Calculated properties

## Sr2AlV11O22 (space group #38)
r2SCAN+U results
b-axis electron effective mass: 3.7 m₀
electron m* (∥ c): 32 m₀

## PtTeBr2 (space group P-1)
r2SCAN+rVV10 results
electron mass 20° off the [11−1] direction: 0.20 m₀
electron mass 22° off the [1−10] direction: 0.82 m₀
electron mass 19° off the c-axis: 1.6 m₀

## Ca2PbBr6 (space group C2/m)
r2SCAN+rVV10 results
b-axis electron effective mass: 0.37 m₀
electron mass 5° off the c-axis: 2.6 m₀
conduction-band effective mass 5° off the bc-plane normal: 19 m₀

## SiICl2 (space group C2/m)
r2SCAN+rVV10 results
[10−1]-direction electron mass: 1.3 m₀
b-axis electron effective mass: 2.9 m₀
electron mass 8° off the [101] direction: 6.0 m₀

## C16H20O3S (space group #9)
r2SCAN+rVV10 results
electron mass 2° off the a-axis: 1.6 m₀
effective electron mass at 2° to the ab-plane normal: 10 m₀

## WMo2Te6 (space group #187)
r2SCAN+rVV10 results
ab-plane effective electron mass: 0.57 m₀
electron m* (∥ c): 0.68 m₀

## NaO2 (space group #58)
DFT-r2SCAN results
electron m* (∥ c): 8.5 m₀
electron effective mass along a: 35 m₀
b-axis electron effective mass: 40 m₀

## Tl3Nd2YTe6 (space group #12)
r2SCAN+rVV10 results
electron effective mass along a: 0.41 m₀
b-axis electron effective mass: 0.45 m₀
effective electron mass along c*: 3.9 m₀

## AgRuBrCl6 (space group #1)
r2SCAN+rVV10 results
electron effective mass at 22° from the normal to the ac plane: 1.2 m₀
electron mass 11° off the a-axis: 3.1 m₀
effective electron mass at 14° to the ab-plane normal: 7.5 m₀

## Sr3Cu2Fe2O5S2 (space group #139)
DFT-r2SCAN results
ab-plane effective electron mass: 14 m₀

## Li2SrNpCl8 (space group #10)
r2SCAN+rVV10 results
b-axis electron effective mass: 14 m₀
electron mass 7° off the [10−1] direction: 17 m₀

## Ba2BiI (space group #166)
r2SCAN+rVV10 results
ab-plane effective electron mass: 0.41 m₀
electron m* (∥ c): 0.37 m₀